DFT results

Within r2SCAN meta-GGA, the (100) surface of LiI [Fm-3m] is found to have a VBM depth below vacuum of 6.3 eV. In the lab, LiI (Fm-3m) shows an ionisation energy of 7.3 eV (photoemission threshold).

ZnAl2B2ON4 [P21] was studied in r2SCAN meta-GGA, where its average volume per atom equals 10 Å³/atom.

Within r2SCAN+rVV10, Rb7TlGe7SiTe12 [P1] is found to have a ρ_calc of 4.72 g/cm3, a ΔE vs. competing phases of 111 meV atom⁻¹ and a cohesive energy of the solid of 3.04 eV/atom.

Hf2Ag3B3 [P-3m1, #164] was studied in r2SCAN meta-GGA, where its average volume per atom equals 14 Å³/atom.

ScW4B [Pmmn, #59] was studied in r2SCAN meta-GGA, where its ρ_calc equals 14.23 g/cm3, its ΔE vs. competing phases equals 64 meV atom⁻¹, its cohesive energy of the solid equals 7.18 eV/atom and its DOS at the Fermi level equals 0.43 per eV per atom.

Within r2SCAN+rVV10, Sn2Nb2O5 [P-1] is found to have an average volume per atom of 16 Å³/atom.

Sb2TeS2 [R3m] was studied in r2SCAN+rVV10, where its ρ_calc equals 5.38 g/cm3, its ΔE vs. competing phases equals 44 meV atom⁻¹ and its cohesive energy of the solid equals 3.06 eV/atom.

NaSrNbVO6 (120) [P21, #4] was studied in r2SCAN meta-GGA, where its γ_surf equals 1.0 J m⁻².

Within r2SCAN+rVV10, Sn2WO7 [P-1, #2] is found to have a magnetic moment of 0.0 μ_B/atom.

Sc4MgSi2 [Pbcm, #57] was studied in r2SCAN meta-GGA, where its ρ_calc equals 2.98 g/cm3, its ΔE vs. competing phases equals 49 meV atom⁻¹, its cohesive energy of the solid equals 4.46 eV/atom and its DOS at the Fermi level equals 0.73 per eV per atom.

Cu3ZnO4 [P2/c] was studied in r2SCAN meta-GGA, where its ρ_calc equals 6.31 g/cm3, its ΔE vs. competing phases equals 83 meV atom⁻¹ and its cohesive energy of the solid equals 3.97 eV/atom.

NaMoSi2O6 [P-1, #2] was studied in r2SCAN meta-GGA, where its bulk modulus B0 equals 123 GPa.

V4Rh (001) [C2/m, #12] was studied in r2SCAN meta-GGA, where its γ_surf equals 3.0 J m⁻².

Within r2SCAN+DMFT at 600 K with a fixed double counting, Fe11Ni9Si12 [Amm2, #38] (double counting: fixed, bands: r2scan, kelvin: 600) is found to have a magnetic-ion contribution to the states at the poorer edge of the DMFT gap (0 if there is no gap or a wide band sets it) of 0.00 %.

Within r2SCAN+DMFT at 600 K, paramagnetic, CaMn2F6 [Pbcn] is found to have a largest instantaneous local magnetic moment along one axis from DMFT of 4.93 Bohr magnetons, a largest screened local moment along one axis from paramagnetic DMFT of 4.93 Bohr magnetons and a PM-phase electronic gap within DMFT of 6.3 eV.

YBe4Al [F-43m, #216] was studied in r2SCAN meta-GGA, where its ρ_calc equals 3.24 g/cm3, its ΔE vs. competing phases equals 422 meV atom⁻¹, its cohesive energy of the solid equals 3.69 eV/atom and its DOS at the Fermi level equals 0.26 per eV per atom.